* reaction of aqueous OH⁻ with Si(SiH3)3-Cl (a cluster model of Si after halogen etching) that breaks the Si-Cl bond, 3 additional explicit water molecules, 1 M etchant, direct pathway without adduct formation: ωB97M-V/SMD//B3LYP-D4 (remark: this method missed its lab check) free energy of the pre-reaction complex with respect to the isolated reactants at 25 °C 40.4 kJ mol⁻¹, product-complex free energy at 25 °C, referenced to the free reactants -71.2 kJ mol⁻¹
* O interstitial in amorphous In-Zn-O (In:Zn = 1:3), at a site where it rests at charge 0 as a peroxide ion, with O bonded to Zn at 2.06 Å, Zn at 2.06 Å, In at 2.40 Å, and O bonded to Zn at 1.96 Å, Zn at 2.16 Å, Zn at 2.24 Å: DFT-HSE06 (remark: a learned potential made the glass; not checked against measurements, and a related check on crystals missed; one site in one model; includes a lasting rearrangement of the glass) transition level (0/2−) above Ev 1.47 eV
* NH3 + Zn(OH)(OZn(OH)(H2O)2)(H2O)2 → Zn(OH)(NH2)(H2O)2 + Zn(OH)2(H2O)2 in aqueous solution, pure water as a continuum only, non-dissociated solutes at 1 mol/L: ωB97M-V/C-PCM//B3LYP-D4 (remark: checked against only a few measurements) reaction free energy at 25 °C 51.1 kJ mol⁻¹
* gas-phase ion-pair formation e⁻ + GaMe2(OiPr) → GaMe2⁺ + OiPr⁻ + e⁻: ωB97M-V//ωB97X-D3(BJ) (remark: not checked against measurements) 0 K thermochemical threshold energy 8.27 eV
* ScAg2In in Fm-3m, r²SCAN geometry: DFT-PBEsol ρλ at constant λ 14.9 ×10⁻¹⁶ Ω m²
* amorphous In-Zn-O with In:Zn = 1:1, In atom (bonded to 6 O; 2.70 Å from the defect) at an O vacancy (charge +2; the missing O was bonded to 2 In and 2 Zn; nearest metals Zn at 2.3 Å, In at 2.5 Å, In at 2.7 Å, Zn at 3.1 Å and Zn at 3.2 Å): LAK on r²SCAN geometries (remark: such values missed their lab check, which had only other elements; a learned potential made the glass) quadrupole coupling constant C_Q of ¹¹⁵In 228 MHz
* amorphous 4:1:1 indium-gallium-zinc oxide, O atom (bonded to 4 In; 3.34 Å from the defect) at an O vacancy (charge +2; the missing O was bonded to 3 In and 1 Zn; nearest metals Zn at 2.1 Å, In at 2.4 Å, In at 2.7 Å, In at 2.8 Å and Ga at 3.2 Å): HSE06 on r²SCAN geometries (remark: such values missed their lab check; a learned potential made the glass; includes a lasting rearrangement of the glass; the sign means little, as η is near 1) ¹⁷O QCC (C_Q) 2.63 MHz
* bare Al(111) surface, Cl atom (bonded to B) of intact adsorbed BCl3, θ = 0.91 nm⁻²: RPBE ΔSCF on r²SCAN+rVV10 geometries (remark: not checked against measurements) ΔEB(Cl 2p3/2) relative to B-bonded Cl in BCl3 gas with the surface's pre-adsorption work function added -3.59 eV
* Ge(100)-(2×1)-H phase with all dimers doubly occupied as H–Ge–Ge–H, band of the rock of CH3 bonded to N (mixed with the antisymmetric N-C stretch of CH3 bonded to N; the 3rd highest in wavenumber of 3 such; one mode per cell) at the reacting site after the step Ge-H* + SiMe3(NMe2) → Ge-NMe2* + SiHMe3, A_cell = 1.3 nm²: r²SCAN+rVV10 (remark: not checked against measurements; this method's intensities are noisy on Si and Ge, and weak ones by twofold or more; the product may have lower forms) IIR per cell (E ⊥ surface) 0.2 km/mol
* (110) bcc Ta/(0001) hcp Ru heterojunction, stack order bottom → top, 9:11 coincidence-lattice match, strained by at most 0.1%, twist angle 5° between consecutive crystals' close-packed rows: DFT-r2SCAN (remark: an idealized interface) net charge per unit area of the bottom Ta from Bader analysis 5.3 e/nm², areal Bader charge density of the top Ru -5.3 e/nm²
* CH3CH2CHC(ads) → CH3CHCHC(ads) + H(ads) on Si-terminated tetragonal WSi2(112): optB88-vdW//rev-vdW-DF2 (remark: the same calculation in rev-vdW-DF2 missed its lab check) intrinsic activation energy of the surface step, from the adsorbed reactant 0.51 eV
* TaC/AlN/TaC stack in short circuit ((0001)-oriented wurtzite film, Ta-terminated (111) electrodes), thickness 8 cation planes, B1-TaC strained in plane to the ferroelectric, atomically sharp interfaces, monodomain: RPBE on r²SCAN+rVV10 geometries (remark: not checked against measurements) E⊥ in the film (normal to the film plane, negative if opposing P) -4.5 MV/cm
* diamond cubic silicon in Fd-3m, C-H pair (C_Si–H_i), charge -1, C3v symmetry, local vibrational mode: the 4th highest of 4: DFT-r2SCAN mode kinetic energy fraction on the defect C 0.45, fraction of the mode's kinetic energy on a Si atom 1.95 Å from the defect's C atom (larger fraction of 2 such atoms) 0.11, kinetic energy fraction of the mode localized on a Si neighbor at 1.96 Å from the defect C 0.10, kinetic energy fraction of the mode localized on the smaller contributor of the 2 Si neighbors at 1.95 Å from the defect C 0.10, mode kinetic energy fraction on the defect H 0.04, angle between ⟨111⟩ and the displacement of the defect C atom 3 °
* NiAl (nickel monoaluminide) in Pm-3m, Ta substitutional on Al (Ta_Al): RPBE (remark: not checked against measurements) relative formation energy of Ta (most stable site = 0) under extreme Ni-rich conditions, at which a native defect forms at no energy cost 0.00 eV, relative formation energy of Ta (most stable site = 0) under extreme Al-rich conditions, at which a native defect forms at no energy cost 0.00 eV, ΔEf relative to the most stable Ta site (midpoint chemical potentials) 0.00 eV
* Si–O bond cleavage in Si(OSiH3)2(OH)-OH (a cluster model of SiO2) by HF in aqueous solution, with 3 extra explicit water molecules and 1 M etchant, via an associative route: ωB97M-V/SMD//B3LYP-D4 (remark: this method missed its lab check) electronic energy of the post-reaction complex with respect to the separated reactants -55.6 kJ mol⁻¹
* hydrogenated amorphous silicon carbonitride (SiCN:H) with 39% H (modelled as Si36N22C28H54), one Ne atom, at one cell's lowest site, centred 2.54 Å from the nearest atom of the undisturbed glass, closest contact Ne to H 2.55 Å, at rest: r²SCAN+rVV10 (remark: the glass is a bond-switching model) neon partial charge from Bader analysis -0.02 e, Δr_max of the host atoms 0.01 Å, distortion energy of the glass matrix 0.00 eV
* bare Ru(0001), reaction Ru(tmm)(CO)3 → Ru(tmm)(CO)3* (between the inhibitors; Ru(tmm)(CO)3 = tricarbonyl(trimethylenemethane)ruthenium) at a full inhibitor layer of ethanol (bound by EtOH → C2H5O* + ½ H2; 5.7 per nm²), less one molecule per cell,, 1.57 nm² cell: rev-vdW-DF2//r²SCAN+rVV10 (remark: not checked against measurements; the inhibitors move aside, over an unknown barrier; the top may be a constrained point on the way into the layer) ETS relative to the separated reactants 0.35 eV, activation energy from the adsorbed state 0.68 eV
* slab model of the monoclinic HfO2 (010) surface (P21/c, free-standing, 6 cation layers), after adsorption of 1 HCl per 26 Å² on each of the two surfaces: HSE06 on r²SCAN+rVV10 geometries (remark: this method missed its lab check; sensitive to the arrangement of H; the k-mesh can miss a band edge) E_vac − E_VBM(bulk) averaged over both surfaces 9.09 eV
* the reaction AlBr2I* → AlBrI* + Br* on Al-terminated γ-TiAl(110): harmonic transition-state theory on rev-vdW-DF2 (remark: this method missed its lab check on barriers) decadic logarithm of the forward rate coefficient in s⁻¹ at 200 °C 11.8, decadic logarithm of the forward rate coefficient in s⁻¹ at 300 °C 11.9, decadic logarithm of the forward rate coefficient in s⁻¹ at 400 °C 12.0, common logarithm of the rate constant of the back reaction in s⁻¹ per site, at 300 °C and unit coverages 11.8, log10 of the reactive sticking probability at 300 °C 0.0
* clean (110) facet of rutile-structured TiO2, reaction Ti* + SiCl4(g) → [1 Si in Ti's place]* + TiCl4(g) at a top Ti atom (originally bonded to 5 O), A = 1.15 nm² per surface cell: RPBE//r²SCAN+rVV10 (remark: not checked against measurements; sensitive to the slab's thickness) calculated reaction energy of the conversion reaction -0.36 eV
* bare Cu(111) surface, Ge atom (bonded to 3 Cu of the surface) of reacted GeH2 (split into Ge (on Cu) and 2 × H (on Cu)), θ = 1.14 nm⁻²: r²SCAN ΔSCF on r²SCAN+rVV10 geometries (remark: not checked against measurements; a 3p hole stands in for the 3d one; other products may be lower) XPS chemical shift of Ge 3d5/2 vs. Ge bonded to 2 H in GeH2(g) (adsorbate-free surface work function added) -4.45 eV, initial-state contribution to ΔCEBE(Ge 3d5/2) w.r.t. Ge bonded to 2 H in an isolated GeH2 molecule, with the work function φ of the adsorbate-free slab added 0.25 eV, relaxation contribution to the Ge 3d5/2 chemical shift relative to Ge bonded to 2 H in the free GeH2 molecule, after addition of the adsorbate-free substrate's work function -4.70 eV
* amorphous Ga-Zn-O with Ga:Zn = 5:1, Zn atom (bonded to 4 O; to 5 O without the defect; 2.77 Å from the defect) at interstitial H (charge -1; as a hydroxyl; nearest metals Ga at 2.3 Å, Zn at 2.8 Å, Ga at 3.0 Å, Ga at 3.1 Å and Ga at 3.1 Å): DFT-r2SCAN (remark: not checked against measurements; a learned potential made the glass; metals trap two of the electrons, and in HSE06 such forms are almost never as stable as charge +1; without the cell's charged background, about 0.2 eV higher per unit of positive charge; with the core hole its sign may differ) initial-state Zn 1s core-level binding energy shift relative to the Zn average in the defect-free film 0.17 eV, initial-state chemical shift of the Zn 1s XPS binding energy from the same atom's defect-free value 0.21 eV
* reactant complex of the gas-phase oxidative addition Ir(MeCp) + SiH2Cl2 → Ir(SiH2Cl)(MeCp)Cl, 2S+1 = 3: r²SCAN-D4//ωB97X-D3(BJ) (remark: not checked against measurements; strong spin-orbit coupling is left out) ΔH_298 with respect to the isolated reactants -12.4 kJ mol⁻¹
* tetragonal (P42/nmc) Hf0.5Zr0.5O2 with Al on 12.5% of the cation sites and F on 6.25% of the anion sites, stress-free, one quasi-random Hf14Zr14Al4O60F4 cell: DFT (LDA) (remark: the same calculation in r2SCAN+rVV10 missed its lab check; the tetragonal cell is distorted, and is tetragonal only on average) mean static relative permittivity at constant strain 32.1, smallest principal value of εr^S (static) 19.1, intermediate principal value of the clamped static dielectric tensor 36.9, largest eigenvalue of the static dielectric tensor at fixed strain 40.4
* oxygen-doped wurtzite AlN (6.25% of the anion sites) with 2.08% compensating cation vacancies, (0001) thin film biaxially strained by 0%, Al47N45O3 simulation cell: DFT-PBEsol (remark: not checked against measurements) unit-cell edge length a 3.114 Å, unit-cell parameter c 4.972 Å
* formation of MoO(OH)ClI2 from MoO2I2 and HCl via gas-phase addition: ωB97M-V//ωB97X-D3(BJ) (remark: not checked against measurements) enthalpy change from reactants to products at 298 K 5.0 kJ mol⁻¹, molar Gibbs energy change on reaction at 100 °C and a pressure of 1 bar 55.8 kJ mol⁻¹, molar Gibbs energy change on reaction at 200 °C and a pressure of 1 bar 69.5 kJ mol⁻¹, molar Gibbs energy change on reaction at 300 °C and a pressure of 1 bar 83.2 kJ mol⁻¹, molar Gibbs energy change on reaction at 400 °C and a pressure of 1 bar 96.7 kJ mol⁻¹
* the aqueous cleavage of the Ge-H bond of Ge(SiH3)F2-H (a cluster model of SiGe) by OH⁻, 3 further explicit waters, etchant at 1 mol/L, associative path: r²SCAN-D4/SMD//B3LYP-D4 (remark: this method missed its lab check; the change with temperature is unreliable; rough, as its top isn't a saddle; ωB97M-V's barriers for Ge and SiGe are far above those from measured etch rates) log10(k_Eyring/s⁻¹) per bond at 80 °C with 1 mol/L etchant -5.1
* clean silicon(001)-2×1 with its top two layers of germanium, reaction GeH4(g) → GeH3* + H* (dissociative adsorption) at the two atoms of one dimer (bare Ge and bare Ge), lateral cell area of 2.36 nm²: HSE06-D3(BJ)//r²SCAN+rVV10 (remark: r2SCAN+rVV10 missed its lab check on barriers) activation barrier relative to the adsorbed state 0.75 eV, ETS relative to separated reactants 0.29 eV, energy barrier of the reverse step 2.03 eV, ΔE‡_overall, largest rise from any state to a subsequent one 0.75 eV
* Al3Sc (scandium trialuminide) in Pm-3m, freestanding 3.03-nm-thick (110)-oriented thin film, 21 atomic layers, Al-terminated on both sides, T = 300 K, transport along [001], projected onto atomic spheres: DFT-r2SCAN ballistic conductance projected onto layer 1 from the top (Al), normalised to the total 3.4 %, proportion of the total ballistic conductance G_bal on the Al and Sc atoms of plane 2 from the top 9.2 %, ballistic conductance projected onto layer 3 from the top (Al), normalised to the total 2.0 %, proportion of the total ballistic conductance G_bal on the Al and Sc atoms of plane 4 from the top 7.7 %, ballistic conductance projected onto layer 5 from the top (Al), normalised to the total 2.1 %, proportion of the total ballistic conductance G_bal on the Al and Sc atoms of plane 6 from the top 7.3 %
* methylated amorphous SiO2 with 2.8 Si-CH3/nm² and 1.4 OH/nm² (model of SiOCH), tricarbonyl(trimethylenemethane)ruthenium adsorbed on a full inhibitor layer of pivalic acid (bound by tBuCOOH + OH* → C5H9O2* + H2O; 0.7 per nm²), slab cell with a surface area of 1.45 nm²: rev-vdW-DF2//r²SCAN+rVV10 (remark: not checked against measurements; one patch of a glass that a learned potential made; the slab may have a lower form) molecular adsorption energy (negative if bound) -0.50 eV
* isolated neutral Ne–Ta atom pair, in the lowest electronic state located: scalar-relativistic r²SCAN highest occupied orbital eigenvalue εH at 0.6 Å -2.81 eV, highest occupied orbital eigenvalue εH at 0.7 Å -3.51 eV, highest occupied orbital eigenvalue εH at 0.8 Å -3.17 eV, highest occupied orbital eigenvalue εH at 0.9 Å -4.11 eV, highest occupied orbital eigenvalue εH at 1 Å -3.34 eV, highest occupied orbital eigenvalue εH at 1.1 Å -2.90 eV
* Si3N4(0001) (β phase, OH: 6.0 nm⁻², NH: 6.0 nm⁻²), surface O atom (bonded to Si, and to Hf of the adsorbate; level with the adsorbate-free surface's top heavy atom) beside the adsorbed product of the step O-H* + HfCl4 → O-HfCl3* + HCl, θ = 0.67 nm⁻²: HSE06 ΔSCF on r²SCAN+rVV10 geometries (remark: its lab check passed, but had no case like this; the surface is metastable, as it has a lower form; the product may have lower forms) O 1s core-level binding energy (CLBE, from the surface's pre-adsorption vacuum level, aligned to one measured peak) 537.38 eV